* Y2Ni2Ge3 [Cmcm]: r2SCAN meta-GGA mean atoms-in-molecules (AIM) basin volume for Y 15.0 Å³, mean atoms-in-molecules (AIM) basin volume for Ni 14.3 Å³, mean atoms-in-molecules (AIM) basin volume for Ge 21.2 Å³
* KCaH3 [Pnma]: r2SCAN meta-GGA mean atoms-in-molecules (AIM) basin volume for K 22.6 Å³, mean atoms-in-molecules (AIM) basin volume for Ca 14.4 Å³, mean atoms-in-molecules (AIM) basin volume for H 16.9 Å³
* VFe4Ga3 [Fmmm]: r2SCAN meta-GGA mean atoms-in-molecules (AIM) basin volume for V 10.2 Å³, mean atoms-in-molecules (AIM) basin volume for Fe 12.5 Å³, mean atoms-in-molecules (AIM) basin volume for Ga 13.2 Å³
* NiAgZn2 [R-3m]: r2SCAN meta-GGA mean atoms-in-molecules (AIM) basin volume for Ni 12.7 Å³, mean atoms-in-molecules (AIM) basin volume for Ag 16.6 Å³, mean atoms-in-molecules (AIM) basin volume for Zn 13.0 Å³
* C10H17NO3S [P-1]: r2SCAN+rVV10 mean atoms-in-molecules (AIM) basin volume for C 10.0 Å³, mean atoms-in-molecules (AIM) basin volume for H 5.7 Å³, mean atoms-in-molecules (AIM) basin volume for O 17.0 Å³, mean atoms-in-molecules (AIM) basin volume for N 12.8 Å³, mean atoms-in-molecules (AIM) basin volume for S 5.0 Å³
* PdSn5As4 [I4/mmm]: r2SCAN meta-GGA mean atoms-in-molecules (AIM) basin volume for Pd 22.7 Å³, mean atoms-in-molecules (AIM) basin volume for Sn 21.5 Å³, mean atoms-in-molecules (AIM) basin volume for As 25.0 Å³
* YbSi2 [P6/mmm]: r2SCAN meta-GGA mean atoms-in-molecules (AIM) basin volume for Yb 15.4 Å³, mean atoms-in-molecules (AIM) basin volume for Si 19.7 Å³
* YRhSb [P-62m]: r2SCAN meta-GGA mean atoms-in-molecules (AIM) basin volume for Y 15.1 Å³, mean atoms-in-molecules (AIM) basin volume for Rh 22.9 Å³, mean atoms-in-molecules (AIM) basin volume for Sb 25.1 Å³
* NiInPuO6 [P-31c]: r2SCAN+U mean atoms-in-molecules (AIM) basin volume for Ni 8.6 Å³, mean atoms-in-molecules (AIM) basin volume for In 11.8 Å³, mean atoms-in-molecules (AIM) basin volume for Pu 12.8 Å³, mean atoms-in-molecules (AIM) basin volume for O 12.7 Å³
* Ba7AgAu4 [Cm]: r2SCAN meta-GGA mean atoms-in-molecules (AIM) basin volume for Ba 35.6 Å³, mean atoms-in-molecules (AIM) basin volume for Ag 48.8 Å³, mean atoms-in-molecules (AIM) basin volume for Au 49.1 Å³
* Ca5Al2As6 [Pbam]: r2SCAN meta-GGA mean atoms-in-molecules (AIM) basin volume for Ca 14.1 Å³, mean atoms-in-molecules (AIM) basin volume for Al 8.3 Å³, mean atoms-in-molecules (AIM) basin volume for As 37.3 Å³
* Ba3MoO6 [R-3]: r2SCAN meta-GGA mean atoms-in-molecules (AIM) basin volume for Ba 25.8 Å³, mean atoms-in-molecules (AIM) basin volume for Mo 8.6 Å³, mean atoms-in-molecules (AIM) basin volume for O 16.3 Å³
* Mg3Mo2Al18 [Fd-3m]: r2SCAN meta-GGA mean atoms-in-molecules (AIM) basin volume for Mg 7.3 Å³, mean atoms-in-molecules (AIM) basin volume for Mo 33.7 Å³, mean atoms-in-molecules (AIM) basin volume for Al 16.5 Å³
* CaSnS2F [P4/nmm]: r2SCAN+rVV10 mean atoms-in-molecules (AIM) basin volume for Ca 12.0 Å³, mean atoms-in-molecules (AIM) basin volume for Sn 18.9 Å³, mean atoms-in-molecules (AIM) basin volume for S 28.0 Å³, mean atoms-in-molecules (AIM) basin volume for F 12.2 Å³
* CuMgPtO4 [Imma]: r2SCAN+U mean atoms-in-molecules (AIM) basin volume for Cu 11.6 Å³, mean atoms-in-molecules (AIM) basin volume for Mg 4.5 Å³, mean atoms-in-molecules (AIM) basin volume for Pt 12.3 Å³, mean atoms-in-molecules (AIM) basin volume for O 12.3 Å³
* Sn3As2Te2S4 [R-3m]: r2SCAN+rVV10 mean atoms-in-molecules (AIM) basin volume for Sn 21.2 Å³, mean atoms-in-molecules (AIM) basin volume for As 19.5 Å³, mean atoms-in-molecules (AIM) basin volume for Te 35.2 Å³, mean atoms-in-molecules (AIM) basin volume for S 24.8 Å³
* LaRhGe2Si [I4mm]: r2SCAN meta-GGA mean atoms-in-molecules (AIM) basin volume for La 21.2 Å³, mean atoms-in-molecules (AIM) basin volume for Rh 20.5 Å³, mean atoms-in-molecules (AIM) basin volume for Ge 18.1 Å³, mean atoms-in-molecules (AIM) basin volume for Si 18.1 Å³
* Ni2Pd5Pt2 [C2/m]: r2SCAN meta-GGA mean atoms-in-molecules (AIM) basin volume for Ni 10.8 Å³, mean atoms-in-molecules (AIM) basin volume for Pd 14.6 Å³, mean atoms-in-molecules (AIM) basin volume for Pt 16.9 Å³
* Ca2Pd3Bi2 [C2/m]: r2SCAN meta-GGA mean atoms-in-molecules (AIM) basin volume for Ca 14.5 Å³, mean atoms-in-molecules (AIM) basin volume for Pd 23.5 Å³, mean atoms-in-molecules (AIM) basin volume for Bi 30.9 Å³
* Gd2W2O9 [P21/c]: r2SCAN meta-GGA mean atoms-in-molecules (AIM) basin volume for Gd 14.2 Å³, mean atoms-in-molecules (AIM) basin volume for W 8.9 Å³, mean atoms-in-molecules (AIM) basin volume for O 12.8 Å³
* Sc4Pt5Cu [P4/mmm]: r2SCAN meta-GGA mean atoms-in-molecules (AIM) basin volume for Sc 9.8 Å³, mean atoms-in-molecules (AIM) basin volume for Pt 23.3 Å³, mean atoms-in-molecules (AIM) basin volume for Cu 11.7 Å³
* Rb6I2BrCl2 [C2/m]: r2SCAN+rVV10 mean atoms-in-molecules (AIM) basin volume for Rb 33.5 Å³, mean atoms-in-molecules (AIM) basin volume for I 64.1 Å³, mean atoms-in-molecules (AIM) basin volume for Br 50.6 Å³, mean atoms-in-molecules (AIM) basin volume for Cl 42.8 Å³
* henmilite (Ca2Cu[B(OH)4]2(OH)4) [P-1]: r2SCAN+U mean atoms-in-molecules (AIM) basin volume for Ca 11.7 Å³, mean atoms-in-molecules (AIM) basin volume for Cu 11.3 Å³, mean atoms-in-molecules (AIM) basin volume for H 2.2 Å³, mean atoms-in-molecules (AIM) basin volume for B 1.2 Å³, mean atoms-in-molecules (AIM) basin volume for O 15.0 Å³
* Pd8GaSi2 [C2/m]: r2SCAN meta-GGA mean atoms-in-molecules (AIM) basin volume for Pd 16.2 Å³, mean atoms-in-molecules (AIM) basin volume for Ga 12.2 Å³, mean atoms-in-molecules (AIM) basin volume for Si 9.7 Å³
* YSn4 [Imma]: r2SCAN meta-GGA mean atoms-in-molecules (AIM) basin volume for Y 17.5 Å³, mean atoms-in-molecules (AIM) basin volume for Sn 29.0 Å³
* Y5ScAl6 [Immm]: r2SCAN meta-GGA mean atoms-in-molecules (AIM) basin volume for Y 17.6 Å³, mean atoms-in-molecules (AIM) basin volume for Sc 13.3 Å³, mean atoms-in-molecules (AIM) basin volume for Al 28.4 Å³
* CsUPo2 [P6_3/mmc]: r2SCAN+rVV10 mean atoms-in-molecules (AIM) basin volume for Cs 41.0 Å³, mean atoms-in-molecules (AIM) basin volume for U 26.2 Å³, mean atoms-in-molecules (AIM) basin volume for Po 53.6 Å³
* Eu2Si2O7 [Pnma]: r2SCAN meta-GGA mean atoms-in-molecules (AIM) basin volume for Eu 15.2 Å³, mean atoms-in-molecules (AIM) basin volume for Si 2.8 Å³, mean atoms-in-molecules (AIM) basin volume for O 16.0 Å³
* Sc4GeAsS2 [P2/m]: r2SCAN meta-GGA mean atoms-in-molecules (AIM) basin volume for Sc 11.0 Å³, mean atoms-in-molecules (AIM) basin volume for Ge 29.1 Å³, mean atoms-in-molecules (AIM) basin volume for As 29.0 Å³, mean atoms-in-molecules (AIM) basin volume for S 26.2 Å³
* CdTcO4I [C2/m]: r2SCAN meta-GGA mean atoms-in-molecules (AIM) basin volume for Cd 16.7 Å³, mean atoms-in-molecules (AIM) basin volume for Tc 11.6 Å³, mean atoms-in-molecules (AIM) basin volume for O 17.9 Å³, mean atoms-in-molecules (AIM) basin volume for I 47.0 Å³
* ScPdZn11 [C2/m]: r2SCAN meta-GGA mean atoms-in-molecules (AIM) basin volume for Sc 12.7 Å³, mean atoms-in-molecules (AIM) basin volume for Pd 18.2 Å³, mean atoms-in-molecules (AIM) basin volume for Zn 14.7 Å³
* Sr2PdAu3Ge4 [P-4m2]: r2SCAN meta-GGA mean atoms-in-molecules (AIM) basin volume for Sr 18.7 Å³, mean atoms-in-molecules (AIM) basin volume for Pd 21.3 Å³, mean atoms-in-molecules (AIM) basin volume for Au 25.5 Å³, mean atoms-in-molecules (AIM) basin volume for Ge 19.0 Å³